amorphous InGaZnO4 (cooled at 270 K/ps), O atom (bonded to 1 In and 3 Zn; 2.80 Å from the defect) at an O vacancy holding two H (charge 0; as two H on metals; the missing O was bonded to 2 In and 2 Zn; nearest metals Zn at 1.8 Å, Zn at 2.0 Å, In at 2.2 Å, Ga at 3.4 Å and Ga at 3.5 Å) by HSE06 on r²SCAN geometries (remark: such values missed their lab check; a learned potential made the glass; includes a lasting rearrangement of the glass; the sign means little, as η is near 1) → nuclear quadrupole coupling constant C_Q of ¹⁷O -1.35 MHz